Compound	Symmetry	Case	Theory	Remark	Result
K4Pt2SeS3	#5	-	r²SCAN+SOC	-	energy of mixing ΔE_mix (reference states: K2PtSe2 and K2PtS2, both in space group Immm) 4.681 meV atom⁻¹
RbCl2F	#123	uniaxially strained by +0.5% along [100]	LDA	without LO-TO splitting	top zone-centre optical mode 452 cm⁻¹
Rb4SnP2	R-3m	-	HSE06	without LO-TO splitting	top zone-centre optical mode 321 cm⁻¹
CsVOCl4	#5	-	PBEsol	-	formation energy per atom -1.69 eV/atom
Fe8Ga2AlZn	#2	-	BEEF-vdW	-	N(E) within ~0.4 eV of E_F 0.484 states/eV per atom; spin polarisation near the Fermi level -13.59 %; highest spin magnetic moment among all atomic sites 2.358 μB
LaY5Mo2O12	P1	-	r²SCAN	-	average distance d_avg from La to the 6 nearest atoms 2.407 Å
Sn2TiS3Se3	#156	pressure: 2 GPa	optB88-vdW	-	V/N 22.9 Å3/atom
Ta2BP	P63/mmc	-	revTPSS	-	formation energy per atom -0.89 eV/atom
monoclinic gallium telluride	-	+4.5% uniaxial deformation along [010], cell otherwise fixed	r²SCAN+D3(BJ)	-	lowest ω_opt(Γ) (< 0 if imaginary) 39.98 cm⁻¹
Mg4Zn4Se3S5	#1	-	PET-OMat-S+D3(BJ) (machine-learned potential)	-	K_0 62 GPa
HfZrNi4Al2	#187	-	PBEsol	-	calculated energy band gap 0.00 eV
RbCdBiBr3Cl3	#1	-	SOGGA	doubtful	hole effective mass (harmonic mean over directions) 3.762 m₀
W5Ag	#65	under biaxial strain of +2% in the (001) plane, other dimensions fixed	r²SCAN	without LO-TO splitting	top zone-centre optical mode 192 cm⁻¹
Ta2ZrWC2	#156	-	MACE-MPA-0 (machine-learned potential)	-	lowest ω_opt(Γ) (< 0 if imaginary) 46.54 cm⁻¹
In2Al4N3As3	#156	-	PBEsol	-	calculated energy band gap 0.00 eV
TiTeSe2S2	#2	-	r²SCAN+D3(BJ)	-	cell length a 6.962 Å; unit-cell edge length b 7.064 Å; cell parameter along the c axis 7.307 Å; ρ 4.675 g/cc; mean distance to the closest neighbouring atom 2.525 Å; min. S–1NN distance 2.450 Å